Simulation summary

crystal, symmetry, case, method, remark, result
Si dangling bond (backed by two Si and one O) near the interface of SiO2 on Si(001) (model 3), -, "0.7 Å into the Si from interface 2, total charge 0, reaction: Si-H → H in one of that atom's back bonds", HSE06, one path at one site in one model; this method missed its lab check, forward activation energy 1.96 eV; reverse energy barrier 0.06 eV; energy change of the reaction (products minus reactants) 1.89 eV
a-InGaZnO (In:Ga:Zn = 1:2:1), -, "O atom (bonded to 1 In, 2 Ga and 1 Zn at 1.85 to 2.42 Å), defect-free, quenched sample 4", r2SCAN, such values missed their lab check; a learned potential made the glass, C_Q(¹⁷O) -3.46 MHz; quadrupolar asymmetry 0.34
reaction in water of the HF2⁻ anion with the silicon nitride model compound Si(NHSiH3)2(OH)-NHSiH3 to break the Si–N bond, -, "3 further explicit waters, etchant at 1 mol/L, associative path", LC-ωPBE-D3(BJ)/SMD//B3LYP-D4, this method missed its lab check, free energy of the product complex with respect to the isolated reactants at 25 °C -25.5 kJ mol⁻¹
cubic RuSi (ruthenium monosilicide), "Pm-3m, #221", 1/2[1-11](110) slip, r2SCAN, -, magnitude of the slip vector 2.523 Å
gaseous MoCl5(SMe2)⁻, -, "triplet, anion of: pentachloro(dimethyl sulfide)molybdenum", ωB97X-D3(BJ), -, largest Cl–Mo–S bond angle 177 degrees
ZrO2 with an amorphous structure, -, one Kr atom, PBE0-D3(BJ) on r2SCAN+rVV10 geometries, "not checked against measurements; a learned potential made the glass; may be too low, as a cell with no path isn't counted; in some cells a lower path may be missing, or one of the path's saddles is unconfirmed, so the barrier may be too low", "median E_a for permeation (highest transition state on the easiest route through the glass vs. the free gas, n = 4 cells) 5.94 eV; diffusion energy barrier ΔE_diff (top of the easiest pathway through the glass, with the lowest-energy site as zero), median value for 4 cells 3.93 eV"
amorphous SiO2 with an OH coverage of 4.1 nm⁻², -, "etch step (*O)2SiF(OH) + HF(g) → (*O)2SiF2 + H2O(g) (HF replacing OH), at a site where one Si atom starts bonded to F at 1.59, O at 1.59, O at 1.61, O at 1.63 Å, 1.45 nm² cell", ωB97M-V//r2SCAN+rVV10, "not checked against measurements; one patch of a glass that a learned potential made; one site of one small amorphous model; the reference surface relaxed to a lower form; the surface is metastable, as it has a lower form", "adsorption energy of the unreacted molecule (negative = exothermic) -0.47 eV; ΔE_rxn (separated reactants → separated products) -0.26 eV; final-state energy before desorption, relative to the separated reactants -0.58 eV; ΔE_des of the gaseous product 0.32 eV"
monoclinic hafnia, "P21/c, #14", "N_{i}, net spin 0 μB at charge -1 and 1 μB at charge -2", r2SCAN, one charge is never the lowest (negative U); from an extrapolated curve; such values missed their lab check, "E_rel (q = -2, from the q = -1 geometry) 3.23 eV"
wurtzite GaN:Ca (6.25% of cation sites) with compensating N vacancies (2.08% of N sites), -, "stress-free, one quasi-random Ga45Ca3N47 cell, uniform polarization reversal through the layered hexagonal structure", r2SCAN+rVV10, not checked against measurements, "polarization switching barrier 403.2 meV per formula unit; energy of the polarization-reversed state with respect to the starting state, for a fixed dopant arrangement 1.5 meV per formula unit; switched charge density along c divided by two (P_s) 125.9 μC/cm2"
gas-phase reaction Al(N(CH3)2)2(Me-amd) → Al(N(CH3)2)2 + Me-amd, -, "Me-amd: N,N'-dimethylacetamidinate", PBE0-D3(BJ), not checked against measurements, Δ_rH(298 K) 470.0 kJ mol⁻¹; entropy of reaction at 298 K and 1 bar 193 J/(mol K)
amorphous InGaZnO4, -, "O atom (bonded to 2 In, 1 Ga and 1 Zn; 3.47 Å from the defect) at an O vacancy (charge 0; the missing O was bonded to 2 In and 1 Zn; nearest metals Zn at 1.7 Å, In at 1.8 Å, In at 2.2 Å, Zn at 2.7 Å and Zn at 3.1 Å)", r2SCAN, such values missed their lab check; a learned potential made the glass, C_Q(¹⁷O) -2.96 MHz; quadrupolar asymmetry 0.37
a-InGaZnO (In:Ga:Zn = 3:2:1), -, "O atom (bonded to 2 In, 1 Ga and 1 Zn at 2.02 to 2.18 Å), defect-free, quenched sample 2", HSE06 on r2SCAN geometries, such values missed their lab check; a learned potential made the glass, C_Q(¹⁷O) -3.14 MHz
elementary step CH3CH2CH2CH2* + * → CH3CH2CH2CH* + H* on Rh(111), -, -, optB88-vdW//rev-vdW-DF2, not checked against measurements, Δ_rE for separately adsorbed species -0.14 eV
originally bare (0001) face of alpha-Al2O3 with 0.7 oxygen atoms removed per square nanometer and 2 Br put in place of each, -, "reaction O(surface) + Br2(g) → 2 Br(surface) + 1/2 O2(g), 1.37 nm² cell", rev-vdW-DF2//r2SCAN+rVV10, not checked against measurements, average ΔE of reaction over the coverage range from zero to the present coverage -0.13 eV
the aqueous cleavage of the Si-O bond of Si(CH3)(OH)2-OH (a cluster model of a low-k organosilicate) by F⁻, -, "3 further explicit waters, etchant at 1 mol/L, associative path", LC-ωPBE-D3(BJ)/SMD//B3LYP-D4, this method missed its lab check, "G_rel of the reactant complex (RC) at 25 °C, with the infinitely separated reactants set to zero 10.4 kJ mol⁻¹; ΔG‡(TS1) vs. separated reactants (Si–F formation, 25 °C) 64.1 kJ mol⁻¹; Gibbs free energy of the intermediate (adduct) relative to the separated reactants at 25 °C 50.7 kJ mol⁻¹; free energy of the second transition state (Si–O bond breaking and hydrogen transfer) with respect to the isolated reactants at 25 °C 94.0 kJ mol⁻¹; free energy of the product complex with respect to the isolated reactants at 25 °C 39.6 kJ mol⁻¹"
amorphous TiO2 with 4.1 OH/nm², -, "reaction [C4H10O3P]H* + HfCl4 → [C4H10O3P]HfCl3* + HCl at a full inhibitor layer of butylphosphonic acid (bound by BuPO3H2 + OH* → PC4H10O3* + H2O; 3.4 per nm²), less one molecule per cell,, 1.46 nm² cell", r2SCAN+rVV10, not checked against measurements; one patch of a glass that a learned potential made; the reference layer relaxed to a lower form; the separated products may be too high, ΔE_rxn (separated reactants → separated products) -0.84 eV